Computed values

amorphous Sb35As10Ge10Se45 by r2SCAN with HSE06's shift (remark: a learned potential made the glass) -> refractive index at 1550 nm 3.736
a-Ge–Si–Te–Se (5 at.% Ge, 25 at.% Si, 45 at.% Te and 25 at.% Se) by r2SCAN with HSE06's shift (remark: a learned potential made the glass) -> refractive index at 1550 nm 2.870
a-Si-Al-Sr-O-N (cation ratio Si:Al:Sr = 49.5:40.5:10, N/(N+O) = 0.3) by r2SCAN (remark: a learned potential made the glass) -> theoretical gap with tail states 3.44 eV
a-Ge–Sb–Te–Se (20 at.% Ge, 5 at.% Sb, 27 at.% Te and 48 at.% Se) by r2SCAN with HSE06's shift (remark: a learned potential made the glass; this method failed a lab check: Tauc gap, between like materials) -> theoretical Tauc gap 1.25 eV